We ran GGA-PBEsol on trigonal Cu7HgS6Te2 (P3m1) and found that its calculated density is 5.871 g/cm³, its mean nearest-neighbour distance is 2.265 Å, its unit-cell parameter a is 3.698 Å, its c is 26.11 Å and its mean bond length between the Cu site and its 4 nearest neighbours is 2.321 Å.
When orthorhombic HfZrPbBaO6 (Pmm2) is calculated with GGA-PBEsol, the calculated density is 8.217 g/cm³, the mean nearest-neighbour distance is 2.176 Å, the unit-cell parameter a is 5.862 Å, the b is 5.864 Å, the c is 4.176 Å and the mean bond length between the Hf site and its 5 nearest neighbours is 2.058 Å.
When orthorhombic Zn (Fmmm) is calculated with GGA-PBEsol, the calculated density is 7.441 g/cm³, the mean nearest-neighbour distance is 2.576 Å, the unit-cell parameter a is 2.576 Å, the b is 4.518 Å, the c is 5.014 Å and the mean bond length between the Zn site and its 8 nearest neighbours is 2.649 Å. In experiments on Zn (P63/mmc), the density is 7.13 g/cm³ (at STP).
When HfGeO4 (P-4m2) is calculated with GGA-PBE, the calculated density is 7.984 g/cm³, the mean nearest-neighbour distance is 1.958 Å, the unit-cell parameter a is 3.460 Å, the c is 5.475 Å and the mean bond length between the Ge site and its 4 nearest neighbours is 1.931 Å.
When Ta4CN3 (P-3m1) is calculated with GGA-PBEsol, the calculated density is 14.95 g/cm³, the mean nearest-neighbour distance is 2.182 Å, the unit-cell parameter a is 3.047 Å, the c is 10.74 Å and the mean bond length between the Ta site and its 6 nearest neighbours is 2.214 Å.
We ran GGA-PBEsol on cubic NbAs (niobium arsenide) (Fm-3m) and found that its calculated density is 7.867 g/cm³, its mean nearest-neighbour distance is 2.607 Å, its unit-cell parameter a is 5.213 Å and its mean bond length between the As site and its 6 nearest neighbours is 2.607 Å. In experiments on NbAs (tetragonal, I41md), the density is 7.93 g/cm³.
When PbSi3C2Ge2 (Cm) is calculated with GGA-PBE, the calculated density is 5.543 g/cm³, the mean nearest-neighbour distance is 2.113 Å, the unit-cell parameter a is 16.83 Å, the b is 3.096 Å, the c is 5.335 Å and the β (conventional cell) is 96.77 °.
We ran GGA-PBEsol on cubic intermetallic TaMo (Pm-3m) and found that its calculated density is 14.12 g/cm³, its mean nearest-neighbour distance is 2.766 Å, its unit-cell parameter a is 3.194 Å and its mean bond length between the Ta site and its 8 nearest neighbours is 2.766 Å.
When rhombohedral intermetallic CoPt2Fe (R-3m) is calculated with GGA-PBEsol (remark: doubtful), the calculated density is 15.78 g/cm³, the mean nearest-neighbour distance is 2.635 Å, the c is 25.72 Å and the mean bond length between the Fe site and its 12 nearest neighbours is 2.665 Å.
When trigonal GeBi2Sb2Se7 (P-3m1) is calculated with rev-vdW-DF2, the calculated density is 6.579 g/cm³, the mean nearest-neighbour distance is 2.864 Å, the unit-cell parameter a is 4.094 Å, the c is 22.38 Å and the first-shell ⟨d⟩ at the Se site is 2.926 Å.
We ran PBE+D3(BJ) on NbMoSe3Te (P3m1) and found that its calculated density is 7.194 g/cm³, its mean nearest-neighbour distance is 2.590 Å, its unit-cell parameter a is 3.403 Å, its c is 12.74 Å and its mean bond length between the Nb site and its 6 nearest neighbours is 2.587 Å.
We ran rVV10 on monoclinic ScBN2 (Cm) and found that its calculated density is 3.541 g/cm³, its mean nearest-neighbour distance is 1.716 Å, its unit-cell parameter a is 24.46 Å, its b is 2.836 Å, its c is 4.537 Å and its β (conventional cell) is 92.65 °.
We ran DFT-LDA on tetragonal ordered AlP0.5As0.5 (P-4m2) and found that its calculated density is 3.118 g/cm³, its mean nearest-neighbour distance is 2.387 Å, its unit-cell parameter a is 3.919 Å, its c is 5.542 Å and its mean bond length between the Al site and its 4 nearest neighbours is 2.400 Å.
We ran GGA-PBE on galena (PbS) (Fm-3m) and found that its calculated density is 7.330 g/cm³, its mean nearest-neighbour distance is 3.004 Å, its unit-cell parameter a is 6.007 Å and its mean bond length between the S site and its 6 nearest neighbours is 3.004 Å. As measured, it has a density of 7.61 g/cm³ (cubic) and a = 5.92 Å (galena).
When K2LiBiI6 (Fm-3m) is calculated with GGA-PBEsol, the calculated density is 4.245 g/cm³, the mean nearest-neighbour distance is 3.157 Å, the unit-cell parameter a is 11.82 Å and the mean bond length between the Li site and its 6 nearest neighbours is 2.883 Å.
We ran PBE+D3(BJ) on trigonal ordered SnS1.6Se0.4 (P-3m1) (P-3m1 order with 10% unlike pairs) and found that its calculated density is 4.850 g/cm³, its mean nearest-neighbour distance is 2.603 Å, its unit-cell parameter a is 3.698 Å and its c is 29.14 Å.
We ran GGA-PBE on rhombohedral PbBaF2Br2 (R-3m) and found that its calculated density is 4.963 g/cm³, its mean nearest-neighbour distance is 2.901 Å, its unit-cell parameter a is 4.391 Å, its c is 32.61 Å and its mean bond length between the Br site and its 7 nearest neighbours is 3.482 Å.
When cubic NbTiBaLiO6 (F-43m) is calculated with r²SCAN, the calculated density is 5.080 g/cm³, the mean nearest-neighbour distance is 2.141 Å, the unit-cell parameter a is 7.928 Å and the mean bond length between the Li site and its 12 nearest neighbours is 2.803 Å.
We ran GGA-PBEsol on orthorhombic SnHfO4 (tin hafnium oxide) (Cmmm) and found that its calculated density is 8.084 g/cm³, its mean nearest-neighbour distance is 2.072 Å, its unit-cell parameter a is 6.786 Å, its b is 6.835 Å, its c is 3.199 Å and its mean bond length between the Hf site and its 6 nearest neighbours is 2.083 Å.
When hexagonal intermetallic Fe2CoPt (P-6m2) is calculated with GGA-PBEsol, the calculated density is 12.34 g/cm³, the mean nearest-neighbour distance is 2.496 Å, the unit-cell parameter a is 2.624 Å, the c is 8.252 Å and the mean bond length between the Pt site and its 12 nearest neighbours is 2.646 Å.
When rhombohedral In3AlSbN3 (R3m) is calculated with GGA-PBEsol, the calculated density is 6.216 g/cm³, the mean nearest-neighbour distance is 2.106 Å, the unit-cell parameter a is 7.242 Å, the c is 9.443 Å and the mean bond length between the N site and its 4 nearest neighbours is 2.187 Å.
We ran GGA-PBEsol on trigonal InGaNAs (P3m1) and found that its calculated density is 6.022 g/cm³, its mean nearest-neighbour distance is 2.131 Å, its unit-cell parameter a is 3.752 Å, its c is 6.186 Å and its mean bond length between the In site and its 3 nearest neighbours is 2.249 Å.
When monoclinic In (C2/m) is calculated with GGA-PBE, the calculated density is 6.857 g/cm³, the mean nearest-neighbour distance is 3.208 Å, the unit-cell parameter a is 5.231 Å, the b is 3.715 Å, the c is 3.447 Å and the β (conventional cell) is 123.9 °. When In (face-centred tetragonal, I4/mmm) is measured, the density is 7.3 g/cm³ (293 K).
We ran PBE+D3(BJ) on CuSnO2 (P4mm) and found that its calculated density is 5.811 g/cm³, its mean nearest-neighbour distance is 2.031 Å, its unit-cell parameter a is 3.846 Å, its c is 4.138 Å and its mean bond length between the Cu site and its 4 nearest neighbours is 1.954 Å.
We ran GGA-PBE on tetragonal ordered Sr0.5Ba0.5HfO3 (P4/mmm) and found that its calculated density is 7.764 g/cm³, its mean nearest-neighbour distance is 2.248 Å, its unit-cell parameter a is 4.170 Å, its c is 8.339 Å and its mean bond length between the Ba site and its 12 nearest neighbours is 2.975 Å.
When orthorhombic HfSiO4 (Fmmm) is calculated with r²SCAN, the calculated density is 3.207 g/cm³, the mean nearest-neighbour distance is 1.716 Å, the unit-cell parameter a is 5.548 Å, the b is 13.48 Å, the c is 14.99 Å and the mean bond length between the Hf site and its 4 nearest neighbours is 1.921 Å. In experiments on HfSiO4 (tetragonal, I41/amd), the density is 7 g/cm³ (298 K).
We ran GGA-PBEsol on LuYOsZn (F-43m) and found that its calculated density is 11.12 g/cm³, its mean nearest-neighbour distance is 2.931 Å, its unit-cell parameter a is 6.770 Å and its mean bond length between the Zn site and its 8 nearest neighbours is 2.931 Å.
We ran GGA-PBEsol on tetragonal AlBSb2 (P-4m2) and found that its calculated density is 5.004 g/cm³, its mean nearest-neighbour distance is 2.417 Å, its unit-cell parameter a is 3.984 Å, its c is 5.882 Å and its mean bond length between the Sb site and its 4 nearest neighbours is 2.482 Å.
We ran GGA-PBEsol on tetragonal Ca2ZnP2 (calcium zinc phosphide) (I4/mmm) and found that its calculated density is 2.742 g/cm³, its mean nearest-neighbour distance is 2.451 Å, its unit-cell parameter a is 4.113 Å, its c is 14.85 Å and its first-shell ⟨d⟩ at the P site is 2.186 Å.
When hexagonal AlNb6SiC4 (P-6m2) is calculated with GGA-PBEsol, the calculated density is 7.058 g/cm³, the mean nearest-neighbour distance is 2.281 Å, the unit-cell parameter a is 3.105 Å, the c is 18.62 Å and the first-shell ⟨d⟩ at the Nb site is 2.197 Å.
We ran GGA-PBEsol on tetragonal CuAuRe2O8 (copper gold rhenium oxide) (I-4) and found that its calculated density is 8.156 g/cm³, its mean nearest-neighbour distance is 1.832 Å, its unit-cell parameter a is 5.506 Å, its c is 10.22 Å and its mean bond length between the Cu site and its 4 nearest neighbours is 2.156 Å.
We ran r²SCAN on tetragonal NaBiTe2 (sodium bismuth telluride) (P4/mmm) and found that its calculated density is 6.364 g/cm³, its mean nearest-neighbour distance is 3.116 Å, its unit-cell parameter a is 4.516 Å, its c is 6.233 Å and its mean bond length between the Te site and its 6 nearest neighbours is 3.168 Å.